Computed values

Formula & Space group & Case & Method & Remark & Result \\
\hline
rock salt ScC & - & - & WC & - & density of states N(E) averaged over approximately EF ± 0.2 eV 0.710 states/eV per atom; average band velocity magnitude at EF 5.655 10⁵ m/s \\
LaRh2As2 & P4/nmm & (100) surface, 6.5 Å film & WC & - & density of states N(E) averaged over approximately EF ± 0.2 eV 0.726 states/eV per atom \\
tetragonal lanthanum copper silicide LaCu2Si2 & I4/mmm & (100) surface, thickness t = 6.2 Å & DFT (r2SCAN) & - & density of states N(E) averaged over approximately EF ± 0.2 eV 0.557 states/eV per atom \\
lanthanum hydride LaH2 & - & slab model of the (111) surface, thickness ≈ 10 Å & DFT (PBE) & - & density of states N(E) averaged over approximately EF ± 0.2 eV 0.201 states/eV per atom \\
monoclinic ZrHfSe2Te2 & C2/m & free-standing 2D crystal, 1-layer slab & DFT (PBE) & doubtful & density of states N(E) averaged over approximately EF ± 0.2 eV 0.195 states/eV per atom \\
orthorhombic MnCoPdNi intermetallic & Pmm2 & (110) surface, thickness t = 6.3 Å & BLYP & - & density of states N(E) averaged over approximately EF ± 0.2 eV 0.894 states/eV per atom; DOS spin polarization near EF -65.85 %; maximum site-projected spin moment 3.762 μ_B \\
orthorhombic sodium oxide NaO2 & Pnnm & (010) surface, thickness t = 13.9 Å & revPBE & - & density of states N(E) averaged over approximately EF ± 0.2 eV 1.134 states/eV per atom \\
CoAgSn2 & Pmn21 & (100) surface, 7.8 Å film & DFT (r2SCAN) & - & density of states N(E) averaged over approximately EF ± 0.2 eV 0.608 states/eV per atom \\
W3Ge2Si4 & C2/m & (010) surface, 9.1 Å film & DFT-LDA & - & density of states N(E) averaged over approximately EF ± 0.2 eV 0.568 states/eV per atom \\
CoCuSn2 & P-3m1 & (11-20) surface, 6.0 Å film & DFT-LDA & - & density of states N(E) averaged over approximately EF ± 0.2 eV 0.722 states/eV per atom \\
CsCl-type AgSc & - & (110) surface, thickness t = 12.0 Å & r²SCAN+rVV10 & - & density of states N(E) averaged over approximately EF ± 0.2 eV 0.796 states/eV per atom \\
face-centered cubic Ru & - & (111) surface, thickness t = 6.5 Å & optB88-vdW & - & density of states N(E) averaged over approximately EF ± 0.2 eV 0.961 states/eV per atom \\
hexagonal WSiC2 & P63mc & - & DFT-LDA & - & density of states N(E) averaged over approximately EF ± 0.2 eV 0.475 states/eV per atom \\
trigonal yttrium molybdenum selenide YMoSe3 & P3m1 & free-standing 2D crystal, 2 layers thick & PBE+D3(BJ) & - & density of states N(E) averaged over approximately EF ± 0.2 eV 0.481 states/eV per atom; DOS spin polarization near EF 5.18 %; maximum site-projected spin moment 1.047 μ_B \\
TaNbS2Se2 & Cm & sheet, 2 layers & PBE+D3(BJ) & - & density of states N(E) averaged over approximately EF ± 0.2 eV 0.696 states/eV per atom \\
tetragonal copper oxide CuO & P42/mmc & - & DFT (PBE) & - & density of states N(E) averaged over approximately EF ± 0.2 eV 0.565 states/eV per atom; average band velocity magnitude at EF 2.908 10⁵ m/s \\
TiTaW2 & Cmm2 & (010) surface, 4.5 Å film & DFT (PBE) & - & density of states N(E) averaged over approximately EF ± 0.2 eV 1.186 states/eV per atom \\
NbWS4 & Cm & sheet, 1 layer & vdW-DF-cx & - & density of states N(E) averaged over approximately EF ± 0.2 eV 0.460 states/eV per atom \\
monoclinic Pd2Au3Ag intermetallic & C2/m & (100) surface, thickness t = 11.6 Å & DFT (r2SCAN) & doubtful & density of states N(E) averaged over approximately EF ± 0.2 eV 0.387 states/eV per atom \\
orthorhombic titanium vanadium oxide TiVO4 & Cmmm & (010) surface, thickness t = 9.9 Å & DFT (PBEsol) & - & density of states N(E) averaged over approximately EF ± 0.2 eV 0.350 states/eV per atom; DOS spin polarization near EF 99.82 %; maximum site-projected spin moment 1.341 μ_B \\
cubic Mg3Bi intermetallic & Pm-3m & - & PBEsol+D3(BJ) & - & density of states N(E) averaged over approximately EF ± 0.2 eV 0.375 states/eV per atom; average band velocity magnitude at EF 10.31 10⁵ m/s \\
MnS2 & Pa-3 & (001) surface, 5.4 Å film & DFT (PBEsol) & doubtful & density of states N(E) averaged over approximately EF ± 0.2 eV 0.248 states/eV per atom; DOS spin polarization near EF -77.82 % \\
trigonal NiAuSn2 intermetallic & P-3m1 & (11-20) surface, thickness t = 6.3 Å & DFT (PBE) & - & density of states N(E) averaged over approximately EF ± 0.2 eV 0.585 states/eV per atom \\
Ag & - & (110) surface, thickness t = 5.7 Å & DFT-LDA & doubtful & density of states N(E) averaged over approximately EF ± 0.2 eV 0.308 states/eV per atom \\